{"formula": "Ge–Si bond oxidation by peracetic acid in water (GeH(SiH₃)(OH)–SiH₃ cluster model of SiGe)", "case": "reactants plus 3 explicit H2O, etchant conc. 1 M, multistep oxidative route", "xc": "ωB97M-V/SMD//B3LYP-D4", "remark": "this method missed its lab check", "reactant-complex free energy at 25 °C, referenced to the free reactants [kJ mol⁻¹]": 17.4, "relative Gibbs energy of TS1 (Si-O formation, 25 °C, separated reactants taken as zero) [kJ mol⁻¹]": 76.2, "ΔG(INT) vs. separated reactants (bond intact, 25 °C) [kJ mol⁻¹]": 57.5, "Gibbs energy of the second transition state relative to the separated reactants (Ge-O forms, Ge-Si breaks, O-O breaks and 2 H transfers, 25 °C) [kJ/mol]": 74.1, "product-complex free energy at 25 °C, referenced to the free reactants [kJ mol⁻¹]": -432.6}
{"formula": "pair of neutral He and Lu atoms in vacuum", "case": "lowest state found, E(AB) − E(A) − E(B)", "xc": "scalar-relativistic Hartree-Fock", "remark": "not checked against measurements", "two-body interaction energy at 1.4 Å separation [eV]": 5.086, "two-body interaction energy at 1.5 Å separation [eV]": 3.440, "two-body interaction energy at 1.6 Å separation [eV]": 2.354, "two-body interaction energy at 1.8 Å separation [eV]": 1.181, "two-body interaction energy at 2 Å separation [eV]": 0.676, "two-body interaction energy at 2.2 Å separation [eV]": 0.437}
{"formula": "Ge", "sg": "Fd-3m", "case": "Sb on Ge's site at the intrinsic stacking fault on (111), charge 0, with its carrier, as in a heavily doped crystal, relative to its site in the bulk", "xc": "PBEsol on rescaled r2SCAN geometries (VASP)", "remark": "not checked against measurements", "segregation energy in a hexagonally stacked layer 0.4 Å from the fault centre [eV]": -0.065, "segregation energy in a hexagonally stacked layer 2.9 Å from the fault centre [eV]": -0.043}
{"formula": "rearranged, initially bare β-Si₃N₄(0001) with 2.7 N/nm² each replaced by 3 Cl", "case": "reaction N(surface) + 3 HCl(g) → 3 Cl(surface) + NH3(g), 1.50 nm² supercell", "xc": "HSE06//r2SCAN+rVV10", "remark": "not checked against measurements; a rebuilt layer, which a real surface needn't reach; its edge-sharing tetrahedra may be unusually reactive", "mean ΔE_rxn from zero up to this coverage [eV]": -4.95, "mean reaction energy between 2.0 nm⁻² and this coverage [eV]": 1.79}